SevenNet-l3i5 (machine-learned potential) run on BiAu₆Sc [No. 123] (remark: doubtful: it relaxed to a cell whose proportions differ from the given one's by over 8%) finished: bulk modulus = 97 GPa